Calculated properties

rev-vdW-DF2 gives AlHCl adsorbed on Al/Ru-terminated RuAl(110) a net Bader charge on the adsorbate of 0.70 e, a work function change on adsorption (one adsorbate per 1.01 nm²) of 0.42 eV and a highest harmonic wavenumber of the adsorbate of 1758 cm-1.

PBEsol on HSE06 geometries predicts that a Fe-on-Y substitution (FeY) in cubic Y₂O₃ (No. 206) (charge -1, spin 2, on the Y site with 6 O at a mean 2.28 Å, about Ci symmetry) has a net spin on all the Fe atoms of 3.64 electrons, a net spin on all the O atoms of 0.34 electrons and a net spin on all the Y atoms of 0.02 electrons.

G0W0@ωB97X-D3(BJ)//ωB97X-D3(BJ) predicts that gaseous Ru(dmae) (name: (2-dimethylaminoethoxo)ruthenium) (remark: not checked against measurements; a ground state's spin is unsure) has a binding energy of occupied level 13 (counted from the highest, with levels of like energy grouped) of 13.6 eV, a binding energy of occupied level 14 (counted from the highest, with levels of like energy grouped) of 14.5 eV, a binding energy of occupied level 15 (counted from the highest, with levels of like energy grouped) of 15.1 eV, a binding energy of occupied level 16 (counted from the highest, with levels of like energy grouped) of 16.1 eV, a binding energy of occupied level 17 (counted from the highest, with levels of like energy grouped) of 16.8 eV and a binding energy of occupied level 18 (counted from the highest, with levels of like energy grouped) of 19.2 eV.

r2SCAN+rVV10 predicts that a 5-atom Cu cluster on bare monoclinic WO3(001) (unreacted with the surface) (remark: this method missed its lab check; the flat form isn't level) has an energy of the heaped or upright form less the flat-lying form of -0.26 eV.

DFT (r2SCAN) gives an O atom (bonded to 1 In and 2 Ga; 3.41 Å from the defect) at an O vacancy (charge 0; the missing O was bonded to 3 Ga; nearest metals Ga at 1.4 Å, Ga at 1.9 Å, Ga at 2.3 Å, In at 3.4 Å and Ga at 3.7 Å) in amorphous In-Ga oxide (In:Ga = 1:1) (remark: such values missed their lab check; a learned potential made the glass) a quadrupole coupling C_Q of ¹⁷O of 5.92 MHz and a field-gradient asymmetry η of 0.17.

RPBE on r2SCAN geometries gives one impact of a neutral 25 eV Ar atom on GaN(0001), with three Cl for every four top Ga atoms (incident along the normal, aimed at a point 0.1 Å from the highest atom, which is Cl, on a line that passes 0.13 Å from Cl 2.1 Å above the top and 0.40 Å from Ga at the top, slab at 0 K) (remark: not checked against measurements; one trajectory, not a mean; too near zero to tell its sign) a lasting energy change (of the relaxed slab and whatever left it, at rest, over the untouched slab and the free projectile) of -0.03 eV.

DFT (r2SCAN) gives a vacancy–O defect pair (v_Ge–Oᵢ) in zincblende Si₀.₅Ge₀.₅ (ordered-alloy cell, N↑ − N↓ equivalent to 1 μB with defect charge -1 and 0 μB with defect charge -2) (remark: the same atoms are lower as another defect; such energies were too low in their lab check) a vertical photoionization energy (electron release from charge -2) of 0.25 eV and a vertical emission energy if radiative (hole capture at charge -2) of 0.53 eV.

rev-vdW-DF2 predicts that the band of the scissor of NH2 bonded to Hf and Si (3 modes per cell) at the reacting site after the step N-HfCl3* + N2H4 → N-HfCl2(NHNH2)* + HCl (earlier: HfCl4 binds at N-H and loses Cl as HCl) on (0001) face of beta-Si₃N₄ carrying 6.0 NH₂ sites and 6.0 NH sites per nm² (cell covering 1.5 square nanometres) (remark: such values missed their lab check in r2SCAN+rVV10; the product may have lower forms) has a harmonic wavenumber (intensity-weighted mean) of 1520 cm-1.

rev-vdW-DF2 predicts that Ru(tmm)(CO)3 adsorbed on Ru(10-15) precovered with 8.9 CO per nm² (1.69 nm² cell, tmm: trimethylenemethane) (remark: an adsorbed state may be short-lived) has a shortest bond from adsorbate Ru to surface Ru of 2.75 Å, a shortest bond from adsorbate C to surface Ru of 2.10 Å, a shortest bond from adsorbate O to surface Ru of 2.17 Å, a longest Ru-C bond length within the adsorbate of 2.23 Å, a longest C-C bond length within the adsorbate of 1.46 Å and a longest C-O bond length within the adsorbate of 1.23 Å.

optB86b-vdW gives a bilayer of GaSe-type In2SSe (S-In-In-Se from the bottom) in AbbA BccB stacking (atomic planes listed from the bottom, A/B/C for anions and a/b/c for cations) (remark: not checked against measurements; sensitive to the choice of valence shells) an interlayer spacing between the facing atomic planes of 2.967 Å.

ωB97M-V/SMD//B3LYP-D4 predicts that the aqueous cleavage of the Si-Sb bond of Si(OH)3-SbH2 (a cluster model of antimony-doped silicon) by HF (associative pathway, 3 additional explicit waters, etchant concentration 1 mol/L) (remark: this method missed its lab check) has an electronic energy of the reactant complex relative to the separated reactants of -30.6 kJ/mol, an electronic energy of the first transition state relative to the separated reactants (Si-F forms and 2 H transfers) of -6.5 kJ/mol, an electronic energy of the first intermediate relative to the separated reactants (adduct) of -32.7 kJ/mol, an electronic energy of the second transition state relative to the separated reactants (Si-Sb breaks) of -23.1 kJ/mol, an electronic energy of the second intermediate relative to the separated reactants (with the bond broken and a new group on the center) of -40.1 kJ/mol and an electronic energy of the third transition state relative to the separated reactants (H transfer) of -36.0 kJ/mol.

DFT (PBEsol) predicts that interstitial Ni in 3C-SiC (F-43m) (charge +1, 1 unpaired electron) (remark: sensitive to a small gap between the defect's levels) has an on-site force constant of Ni (softest direction) of 10.1 eV/Å², an on-site force constant of Ni (intermediate direction) of 14.6 eV/Å² and an on-site force constant of Ni (stiffest direction) of 16.5 eV/Å².

DFT (r2SCAN) predicts that a Zn atom (with a share of the trapped electrons; neighbours O at 1.92 and 1.99 Å; nearest metal Zn at 2.43 Å; 4.69 Å from the defect) at interstitial H (charge -1; as a hydroxyl; nearest metals Zn at 2.5 Å, Zn at 2.5 Å, In at 2.7 Å, In at 2.9 Å and Zn at 3.0 Å) in amorphous In-Zn oxide (In:Zn = 1:2) (remark: not checked against measurements; a learned potential made the glass; it may ionize in a larger cell; metals trap two of the electrons, and in HSE06 such forms are almost never as stable as charge +1; includes a lasting rearrangement of the glass; without the cell's charged background, about 0.2 eV higher per unit of positive charge; with the core hole its sign may differ) has an initial-state Zn 1s binding-energy shift (relative to its element's mean in the defect-free film) of 1.24 eV and an initial-state Zn 1s binding-energy shift (relative to the same atom without the defect) of 0.48 eV.

harmonic transition-state theory on rev-vdW-DF2 gives the reaction Ni(CH3N(CH3)CH2C(CH3)O)(dmap)* → Ni(dmap)* + CH3N(CH3)CH2C(CH3)O* on Al-terminated Ni2Al3(10-11) (dmap: 1-dimethylamino-2-propoxide) (remark: this method missed its lab check on barriers; a bond is so stretched that an adsorbate may be little more than its pieces) a log10 of the forward rate constant in s⁻¹ (200 °C) of 5.0, a log10 of the forward rate constant in s⁻¹ (300 °C) of 6.6 and a log10 of the forward rate constant in s⁻¹ (400 °C) of 7.7.

r2SCAN+rVV10 on r2SCAN geometries gives brittle cleavage along a (111) sheet of Sc solutes occupying Ir lattice sites in Ir (No. 225) (3.91 Sc atoms/nm² (1 per 4 primitive surface cells), charge-neutral supercell, cleaved between atomic layers 2.22 Å apart) (remark: not checked against measurements) a relaxed work of separation (both faces together) of 5.66 J/m².

DFT (r2SCAN) predicts that interstitial H in the HfO₂/Ge(001) interface region (0.2 Å into the Ge from interface 1, the upper (001) face of Ge against HfO2, bonded to 1 O at charge +1, bonded to 1 O at charge -1) (remark: one site in one model; one charge is only metastable; includes a wider rearrangement of the stack; its rebonding leaves an atom further out short of a bond; the same calculation in HSE06 missed its lab check) has a transition level above valence band of Ge (+1/0) of 2.65 eV.

r2SCAN+rVV10 predicts that a bilayer of GaSe-type Ga2SSe (S-Ga-Ga-Se from the bottom) with its upper layer shifted 5/12 of the cell's long diagonal from AbbA AbbA stacking (sites lettered from the bottom, anions in capitals, AbbA BccB is at 1/3) (remark: not checked against measurements) has an energy relative to AbbA BccB stacking of 7.94 meV per unit cell, an interlayer spacing between the facing atomic planes of 3.303 Å and an electrostatic potential step (vacuum above minus below) of 420.3 mV.

LC-ωPBE-D3(BJ)/SMD//B3LYP-D4 predicts that the aqueous cleavage of the Si-Si bond of SiH(SiH3)(OH)-SiH3 (a cluster model of silicon) by F⁻ with NH4⁺ (3 further explicit waters, etchant at 1 mol/L, its parts already together, associative path) (remark: this method missed its lab check) has a Gibbs energy of the product complex relative to the separated reactants (25 °C) of -59.8 kJ/mol.

rev-vdW-DF2 gives atomic H adsorbed on Mo(321) precovered with 3.0 (CH3)3CN per nm² (1.67 nm² cell) (remark: the layer has a lower arrangement that the search missed; the search may have missed a lower arrangement of the layer) a net Bader charge on the adsorbate of -0.44 e, a work function change on adsorption of 0.04 eV and a highest harmonic wavenumber of the adsorbate of 1357 cm-1.

r2SCAN+rVV10 predicts that SiH₃(NiPr₂) on chlorine-terminated monoclinic HfO₂(1̄11) with terminal and bridging Cl densities of 2.3 and 6.9 per nm² (0.76 intact molecules per nm²) has a net Bader charge on the adsorbate of 0.00 e and a vacuum level shift on adsorption of 0.29 eV.

B3LYP-D4/C-PCM predicts that the fourth first-order saddle point for rupture of the Si-O bond of the SiF₃-OSi(OH)₃ cluster (a model of SiO₂) by H₃PO₄ in aqueous solution (2 further explicit waters, etchant at 1 mol/L, associative path; at this point: Si-O breaks) (remark: the vibrations don't confirm a saddle) has a Si-O distance (bond to the leaving group) of 2.556 Å and a magnitude of the imaginary frequency of 21 cm-1.

r2SCAN ΔSCF on r2SCAN+rVV10 geometries predicts that a C atom (in C5H7NiO2; bonded to O and 2 C; one of 2 alike) of the adsorbed product of the step Si-H* + Ni(acac)2 → Si-Ni(acac)* + Hacac on Si(100)-(2×1), with one H on each dimer atom (coverage 0.85 per nm²) (remark: not checked against measurements; the product may have lower forms; less sure, as electrons probably drifted into a level that the hole pulls down) has a core-level C 1s binding-energy shift (relative to C bonded to O and 2 C in gaseous Ni(acac)2) of -1.13 eV and a final-state (screening) part of the C 1s shift (relative to C bonded to O and 2 C in gaseous Ni(acac)2) of -1.47 eV.

r2SCAN+rVV10 predicts that the reaction S-S + CH3OH → S-OCH3 + H-S of one molecule with one S-S bond in a-GeS₂ (one bond, 2.06 Å, low-TS site, attacked S: 1 S, 1 Ge, leaving S: 1 S, 1 Ge, at 93° to the bond) (remark: a learned potential made the glass; other bonds change too; the highest of 2 saddles; a higher saddle may lie on the way) has a zero-point correction to the transition-state energy (relative to the free gas and the empty glass) of -0.09 eV.

DFT (PBEsol) gives the band of the Al-O stretch of OH bonded to two Al and Zn (one mode per cell) at the reacting site after the step O-SiMe3* + ZnEt2 → O-ZnEt* + SiMe3Et (earlier: SiMe3(NMe2) binds at O-H and loses NMe2 as HNMe2) on α-Al₂O₃(0001) (hydroxylated, bridging OH: 15.3 nm⁻²) (cell covering 1.4 square nanometres) (remark: another conformer than in r2SCAN+rVV10; the product may have lower forms) a mean length of the stretching bonds of 1.829 Å.